Simulation summary

We ran r2SCAN+rVV10 on the reaction Hf-O + H2S → Hf-SH + H-O of one molecule with one Hf-O bond in a-HfSiO$_{4}$ (at one 2 Å bond picked for a low transition state, with the attacked Hf bonded to 6 O, and the leaving O to 1 Si and 1 Hf at an angle of 164° to the bond, at the transition state) (remark: a learned potential made the glass; other bonds change too; the attacked bond doesn't fully break; a higher saddle may lie on the way) and found that its net Bader charge of the hafnium atom under attack is 2.65 e, its Bader charge on the leaving O atom is -1.46 e, its Bader charge of the sulfur from the molecule is -0.51 e and its q$_{Bader}$(transferred H) is 0.39 e.
When the reaction Hf-O + HBr → Hf-Br + H-O of one molecule with one Hf-O bond in amorphous HfAl2O5 (at one 2.96 Å bond picked as typical, with the attacked Hf bonded to 6 O, and the leaving O to 3 Al at angles of 74°, 77° and 136° to the bond, before the molecule comes) is calculated with r2SCAN+rVV10 (remark: a learned potential made the glass), the net Bader charge of the hafnium atom under attack is 2.56 e and the Bader charge on the leaving O atom is -1.66 e.